First-principles data

According to PBEsol+D3(BJ), the (110) surface plane of SnAu in #221 (9.9 Å thick film) has a work function φ of 4.32 eV. At the MGGAC level, the (110) surface plane of MgHf₂Ir₃ in #123 (4.4 Å thick film) shows a work function φ of 4.23 eV. At the rev-vdW-DF2 level, a two-dimensional crystal of HfTaS₂Se₂ in #10 (2 layers thick) (remark: doubtful) shows a work function φ of 5.21 eV. At the r2SCAN meta-GGA level, the (010) surface plane of IrSnTe₄ in #12 (6.1 Å thick film) shows a work function φ of 4.98 eV. According to DFT (PBEsol), the (110) surface plane of SrMg₄ in #87 (10.2 Å thick film) has a work function φ of 3.69 eV. At the HSE06+D3(BJ) level, a two-dimensional crystal of TiSn₂TaS₈ in #10 (1 monolayer) (remark: doubtful) shows a work function φ of 5.70 eV. At the DFT (PBEsol) level, the (110) surface plane of Mg₃Sc₄Ru in #123 (11.4 Å thick film) shows a work function φ of 3.60 eV. According to MS0, a (0001)-oriented film of Pt₂Cu (approx. thickness 13 Å, Ni instead of the outermost Pt) has a work function φ of 5.00 eV.